DFT results

DFT-PBE run on Rb2ClBr (space group P4mm) finished: cell volume per atom = 34.4 Å3/atom
DFT-r2SCAN run on HfNb3O8 (space group Pmmm, No. 47) finished: formation energy = -3.03 eV/atom
r²SCAN+SOC run on antiperovskite Sr3NBi finished: Poisson's ratio from the Hill-averaged bulk and shear moduli = 0.172, polycrystalline longitudinal sound velocity = 4.208 km/s, transverse sound velocity vt of the polycrystalline aggregate = 2.648 km/s, Debye temperature ΘD from the average sound velocity = 284.2 K
PET-OMat-S (machine-learned potential) run on Ru4GeSi (space group P-6m2, No. 187) (remark: without LO-TO splitting) finished: highest phonon wavenumber at q = 0 (without LO–TO splitting) = 304 cm^-1
RPBE run on ferruccite (NaBF4) (space group Cmcm), +0.5% biaxial strain in the (100) plane finished: strain energy = 0.118 meV atom⁻¹, mean in-plane normal stress in the tension-positive convention = 0.250 GPa
WC run on MnFe2Pd3 (space group P4/mmm, No. 123), +4.5% shear strain between [001] and [100] finished: near-Fermi-level density of states (DOS, window half-width ≈ 0.2 eV) = 0.730 states/eV per atom, spin polarisation in the vicinity of the Fermi level = -60.53 %, maximum spin magnetic moment on a single atom = 3.814 Bohr magnetons
DFT-PBE run on SnGeSi2O8 (space group P2/m, No. 10), -1.2% biaxial strain in the (001) plane finished: strain energy = 3.485 meV atom⁻¹, mean in-plane normal stress in the tension-positive convention = -4.689 GPa
DFT-PBEsol run on pyrite-type palladium diselenide finished: unit-cell parameter a = 6.153 Å, crystal density = 7.538 g cm⁻³, mean nearest-neighbour distance = 2.492 Å, shortest Pd–X distance (X in the first shell) = 2.571 Å, first-shell Pd bond distance (max.) = 2.571 Å; vs lab value: PdSe2 (distorted pyrite-type orthorhombic, Pbca): density = 6.77 g/cm³